DFT results

Formula, Space group, Case, Functional, Result
Mn segregated to a substitutional site at the Σ5 (310)[001] STGB in fcc Cu, -, "one Mn atom per 0.20 nm² of GB area, tension normal to the GB at 0 K, lateral lattice parameters fixed, 40-site bicrystal, minimum width 3.6 Å, GB spacing 12 Å, strain relative to the length of the clean bicrystal", r²SCAN, "most-elongated Cu-Cu bond distance at a strain of 0% 2.35 Å; maximum void radius under 0% tensile strain, atomic radii not subtracted 2.0 Å"
CuBe intermetallic, "Pm-3m, #221", pure shear stress on the (110) plane in the [1-11] direction, r²SCAN, bond length d of the most stretched Cu–Cu pair at a shear strain of 0% 2.672 Å; bond length d of the most stretched Cu–Cu pair at a shear strain of 1.4% 2.693 Å; bond length d of the most stretched Cu–Cu pair at a shear strain of 3.5% 2.728 Å; bond length d of the most stretched Cu–Cu pair at a shear strain of 7% 2.790 Å; bond length d of the most stretched Cu–Cu pair at a shear strain of 10.5% 2.861 Å; bond length d of the most stretched Cu–Cu pair at a shear strain of 12.2% 2.902 Å